1. monoclinic MgTi₂TaN₅ (space group Cm, monoclinic): r²SCAN E_f -1.46 eV atom⁻¹
2. cubic Zr₄Rh₇Si₆ (space group Im3̄m, cubic): r²SCAN mass density 8.03 g/cm3, energy above the convex hull of competing phases 7 meV per atom, E_coh per atom 6.30 eV atom⁻¹, density of states at the Fermi energy 0.32 per eV per atom
3. rhombohedral In₄Ga₂Bi₃ (space group R3̄m, rhombohedral): r²SCAN mass density 8.37 g/cm3, E_coh per atom 2.41 eV atom⁻¹, density of states at the Fermi energy 0.385 per eV per atom
4. monoclinic CsRbFe₂Te₄ (space group P2/c, monoclinic): r2SCAN linear response, Monte Carlo Néel temperature from linear-response theory 290 K